Ni5SbTe2 (I4/mmm) by r2SCAN+rVV10 → density 8.25 g/cm³, energy above competing phases -9 meV/atom, cohesive energy 4.20 eV/atom, states at Fermi level 0.64 per eV per atom
Li2CdTe2 (R3m) by r2SCAN+rVV10 → density 4.58 g/cm³, cohesive energy 2.82 eV/atom
monoclinic W3TeS5 (C2/m) by r2SCAN+rVV10 → density 7.93 g/cm³, energy above competing phases 22 meV/atom, cohesive energy 5.53 eV/atom
Mg6Cd6Sn12P23I (P1) by HSEsol → density 4.25 g/cm³
Ca4Ga2As2S3 (R-3m) by r2SCAN → density 3.58 g/cm³, energy above competing phases 1 meV/atom, cohesive energy 4.30 eV/atom
hexagonal yttrium silicide (YSi3) (P-6m2) by r2SCAN+rVV10 → density 3.60 g/cm³, energy above competing phases 136 meV/atom, cohesive energy 5.06 eV/atom, states at Fermi level 0.21 per eV per atom
cubic intermetallic CoRhGa2 (Fm-3m), spin polarisation off by r2SCAN → density 9.91 g/cm³, cohesive energy 4.34 eV/atom, states at Fermi level 0.413 per eV per atom
NaPtRhO4 (Pnma) by r2SCAN → density 8.50 g/cm³, cohesive energy 4.43 eV/atom
triclinic Ga2Si2O7 (P-1) by r2SCAN → density 4.22 g/cm³, cohesive energy 5.74 eV/atom
TaNbIr (Cmmm) by r2SCAN → density 15.49 g/cm³, energy above competing phases 30 meV/atom, cohesive energy 7.72 eV/atom, states at Fermi level 0.67 per eV per atom
orthorhombic intermetallic RuIrSn8 (C222) by r2SCAN → density 8.87 g/cm³, energy above competing phases 69 meV/atom, cohesive energy 4.03 eV/atom, states at Fermi level 0.44 per eV per atom
monoclinic Cs2SiSe3 (C2/m) by r2SCAN+rVV10 → density 4.06 g/cm³, energy above competing phases -34 meV/atom, cohesive energy 3.60 eV/atom
MgO2 (Pnnm) by r2SCAN+rVV10 → density 3.28 g/cm³, energy above competing phases 138 meV/atom, cohesive energy 4.41 eV/atom; vs lab value: MgO2 (Pa-3): density 3.3 g/cm³, cohesive energy 303.6 kcal/mol (single crystal, atomization enthalpy at 298.15 K)
TiNbCuZnGa4 (P4/mmm) by r2SCAN → density 7.72 g/cm³, energy above competing phases 8 meV/atom, cohesive energy 3.84 eV/atom, states at Fermi level 0.22 per eV per atom
trigonal InSc3B4Sb2 (P-3m1) by r2SCAN → density 5.46 g/cm³, cohesive energy 5.06 eV/atom, states at Fermi level 0.49 per eV per atom
Y5W4Mo2O26 (P-1) by r2SCAN+U → density 5.57 g/cm³, energy above competing phases 66 meV/atom